DFT results

CuInP2S6-type monolayer of CuYP2Se6, paraelectric phase, fully relaxed by r2SCAN meta-GGA (remark: not checked against measurements) => ΔE relative to the polar state 101.08 meV per 10-atom cell
Ir_Al in the surface plane of γ-TiAl(110) (Al termination), indexing convention: 4 atoms per unit cell by r2SCAN+rVV10 on rescaled rev-vdW-DF2 geometries (remark: the same calculation in rev-vdW-DF2 missed its lab check on pure metals; the slab may have a lower magnetic state) => E_f(Ir_Al) with respect to solid Ir and Al -0.55 eV, energy of segregation from the corresponding site 5.5 Å deep to this site (negative if favorable) 0.47 eV
α-cristobalite SiO2(101) with 4.9 single silanols per nm², gain peak (mostly the umbrella of CH3 bonded to Al) in the infrared difference spectrum (after less before, reacting groups only, field normal to the surface, 20 cm-1 line width) of the step O-SiMe3* + AlMe3 → O-AlMe2* + SiMe4 (earlier: SiMe3(NMe2) binds at O-H and loses NMe2 as HNMe2), 1.6 nm² cell by r2SCAN+rVV10 (remark: such values missed their lab check in r2SCAN+rVV10; the product may have lower forms) => harmonic wavenumber 1214 cm-1
C interstitial near the 4H-SiC(11-20)/nitrided SiO2 interface, 0.9 Å into the 4H-SiC from interface 2, bonded to 1 O at charge +2, bonded to 1 N + 3 Si at charge -2 by r2SCAN meta-GGA (remark: one site in one model; the same calculation in HSE06 missed its lab check) => U_eff = E(q+1) + E(q−1) − 2E(q) at q = 0 1.68 eV
cubic trimolybdenum silicide (Pm-3n), Ge-for-Si substitution (GeSi) by RPBE on r2SCAN geometries (remark: not checked against measurements) => dissolution energy of Ge with elemental bulk Ge and Si as reference states 0.70 eV
In2O3 in the amorphous state, O atom (bonded to 4 In; 2.77 Å from the defect) at an O vacancy holding two H (charge +2; as one H on metal and a hydroxyl; the missing O was bonded to 3 In; nearest metals In at 2.2 Å, In at 2.3 Å, In at 2.4 Å, In at 3.2 Å and In at 3.2 Å) by LAK on r2SCAN geometries (remark: such values missed their lab check; a learned potential made the glass) => ¹⁷O C_Q 1.88 MHz
pristine NiSi(010) in the Pnma setting with b as the smallest lattice parameter, surface Si atom (bonded to 4 Ni and Si, and to W of the adsorbate; level with the adsorbate-free surface's top heavy atom) beside reacted WCl5 (split into Cl4W (on Ni and Si) and Cl (on Si)), coverage 0.89 × 10¹⁴ cm⁻² by RPBE ΔSCF on r2SCAN+rVV10 geometries (remark: its lab check passed, but had no case like this; the thin slab distorts; the surface is metastable, as it has a lower form; other products may be lower) => Si 2p3/2 core-level binding energy relative to E_F (calibrated against one experimental peak) 99.16 eV, Si 2p3/2 CLS relative to the substrate component -0.52 eV
m-zirconium(IV) oxide, C-Sr pair (CO–SrZr), charge -1, spin 1/2, on the O site with 3 Zr at a mean 2.09 Å, about C1 symmetry, nucleus: O with 3 Zr at 2.04 to 2.16 Å, 2.73 Å from the atom with the most spin by HSE06 hybrid DFT (remark: the sign means little, as η is near 1) => ¹⁷O quadrupole coupling constant 0.55 MHz, asymmetry parameter of the electric-field-gradient (EFG) tensor 0.93